Simulation summary

crystal, symmetry, system, functional, remark, result
short-circuited Mo(110)/Hf₀.₅Zr₀.₅O₂(001)/Mo(110) capacitor with a polar Pca2_1 film, -, "8 cation planes thick, ordered alloy, bcc Mo strained to fit the film, abrupt single-domain model, polarization counted from cubic fluorite, with Sc in place of all the outermost cations and 1/2 O removed for each outermost cation at its top interface, polarized toward the top interface, planes counted from the interface that the polarization points away from", r2SCAN+rVV10, not checked against measurements; the film became distorted at an interface, local density of states at the Fermi energy in cation plane 1 0.10 per eV per cation; local density of states at the Fermi energy in cation plane 2 0.0068 per eV per cation; local density of states at the Fermi energy in cation plane 3 0.00040 per eV per cation; local density of states at the Fermi energy in cation plane 4 4.4e-05 per eV per cation; local density of states at the Fermi energy in cation plane 5 0.00011 per eV per cation; local density of states at the Fermi energy in cation plane 6 0.0013 per eV per cation
bare GaN(10-10), -, "ordered monolayer of the alcohol C10H5F17O (R-OH → RO* + H*, R = 1H,1H,2H,2H-perfluorodecyl, H* on a surface anion), 2.43 molecules per nm², 2 per cell", r2SCAN+rVV10 on rev-vdW-DF2 geometries, not checked against measurements, "average reaction energy per adsorbate (uncoated surface and gas as reference, negative = favourable) -3.47 eV"
distorted-rutile niobium dioxide, No. 88, B at an interstitial site (Bᵢ), DD-RSH-CAM, this charge state isn't settled, nearest-neighbor B-O distance (charge state +7) 1.49 Å; nearest-neighbor B-O distance (charge state +5) 1.46 Å; nearest-neighbor B-O distance (charge state +3) 1.47 Å; nearest-neighbor B-O distance (charge state +2) 1.46 Å
InAl3P4, P-43m, "S on P's site, an ordered alloy", DD-RSH-CAM + a hydrogenic model with r2SCAN's band mass, this method missed its lab check, (1+/0) CTL above the VBM 2.47 eV; (1+/0) CTL below the CBM 0.08 eV
CH₂C(O)CHCHCHCH on Pt(111), -, -, rev-vdW-DF2, -, "shortest C-Pt distance (adsorbate C, surface Pt) 2.05 Å; longest carbon-carbon bond length in the adsorbate 1.53 Å; d_C–O of the adsorbed species 1.22 Å"
extra O atom at an interstitial site near the amorphous Al₂O₃/amorphous InGaZn₄O₇ interface, -, "a-InGaZn₄O₇ at 6.7 Å from interface 1, charge state +2: 2 O, charge state -2: 1 Ga + 1 In + 2 Zn", TASK, one site in one model; one charge is only metastable; the glass itself may hold the carrier; the same calculation in HSE06 missed its lab check, "ε(+2/+1) − E_VBM, a-InGaZn₄O₇ -0.31 eV; ε(+2/0) − E_VBM, a-InGaZn₄O₇ -0.10 eV"
"GaN (wurtzite), Sr content 4.17% and Ge content 4.17% of cation sites", -, "σ = 0, monodomain, single SQS configuration, Ga₄₄Sr₂Ge₂N₄₈", r2SCAN+rVV10, -, clamped-ion piezoelectric constant e33 -0.85 C/m2; relaxed-ion minus clamped-ion piezoelectric constant e33 1.62 C/m2; C33 (clamped-ion) 439 GPa
C2H4 adsorbed on Al-terminated D023-ZrAl3(110), -, -, rev-vdW-DF2, -, ΔE_ZPE upon adsorption 0.03 eV; net Bader charge of the adsorbate -1.35 e; work function change upon adsorption at one adsorbate per 1.47 nm² 0.16 eV; highest-frequency harmonic mode of the adsorbate 2955 1/cm
"HBr-covered tetragonal SrTiO₃(001), TiO₂-terminated, at 5.0 HBr per nm², starting from the bare surface", -, 1.21 nm² surface cell, HSE06//r2SCAN+rVV10, "a rebuilt layer, which a real surface needn't reach", "vacuum-level shift ΔE_vac from the unmodified surface, with the slab-interior potential as reference 1.41 eV"
pristine (100) face of ZrN, -, "ordered monolayer of the amine C8H19N (R-NH2 → RNH2*, R = octyl)", optB88-vdW on rev-vdW-DF2 geometries, "not checked against measurements; a small difference, which magnifies errors", "ΔE per added molecule (3.18 → 3.82 molecules/nm², ΔE < 0 favorable) -1.8 eV; ΔE per added molecule (3.82 → 4.77 molecules/nm², ΔE < 0 favorable) -1.6 eV"
3C-SiC, F-43m, "B on C's site, net spin 2 μB at charge +1 and 1 μB at charge 0", HISS, -, "total mass-weighted distortion ΔQ (+1/0) 0.89 amu^½ Å; largest atom displacement on changing charge state, +1/0 0.10 Å"
trinickel silicide, No. 221, In-for-Si substitution (In_Si), RPBE on r2SCAN geometries, not checked against measurements, "In impurity formation energy, referenced to bulk In and bulk Si 1.96 eV"
nitrided SiO₂ on Si-lattice-matched strained Si₀.₇₅Ge₀.₂₅(110), -, Si atom (bonded to 2 Si at 2.34 to 2.38 Å and 1 Ge at 2.40 Å; 0.0 Å from the defect's centre; 0.3 Å into the Si0.75Ge0.25 from the interface) at a Si dangling bond (backed by two Si and one Ge) (charge -1; 0.3 Å into the Si0.75Ge0.25 from the interface) in a stack, HSE06 ΔSCF, atoms' shifts narrowly missed their lab check; one small model of the interface; the frozen core made Si's shifts 12% too large in test molecules, Si 2p core-level shift relative to the same atom in the defect-free structure -1.47 eV
polar o-phase (Pca21) Hf₀.₅Zr₀.₅O₂ (010) film with 6 layers of metal ions and vacuum on both sides, -, "polar axis c, Hf and Zr in alternate planes, 2×1 cell, bare, doped with 1 Ti for Hf per 53 Å² cell, dopants in the outermost cation layer", r2SCAN+rVV10, not checked against measurements, "mean change on doping in the bond vectors of cation layer 1, counted from the face near the dopants 0.09 Å; mean change on doping in the bond vectors of cation layer 2, counted from the face near the dopants 0.04 Å; mean change on doping in the bond vectors of cation layer 3, counted from the face near the dopants 0.01 Å; mean change on doping in the bond vectors of cation layer 4, counted from the face near the dopants 0.00 Å; mean change on doping in the bond vectors of cation layer 5, counted from the face near the dopants 0.00 Å; mean change on doping in the bond vectors of cation layer 6, counted from the face near the dopants 0.00 Å"
"Na (isolated adatom) on ZrO₂ (monoclinic, bare (-111) face)", -, -, transition-state theory on PBEsol with r2SCAN+rVV10's prefactor, the same calculation in r2SCAN+rVV10 missed its lab check on barriers, adatom hop rate per path along the second-easiest diffusion direction at 25 °C 35000 s⁻¹; adatom hop rate per path along the second-easiest diffusion direction at 100 °C 2e+06 s⁻¹; adatom hop rate per path along the second-easiest diffusion direction at 250 °C 1.9e+08 s⁻¹; adatom hop rate per path along the second-easiest diffusion direction at 400 °C 2.5e+09 s⁻¹
CH₃ adsorbed on Ir(100), -, surface cell area 1.19 nm², rev-vdW-DF2, "a forced packing, past saturation", "mean adsorption energy (per adsorbate, negative for favorable adsorption) at a surface density of 10.9 nm⁻² -1.94 eV; mean adsorption energy (per adsorbate, negative for favorable adsorption) at a surface density of 11.8 nm⁻² -1.74 eV"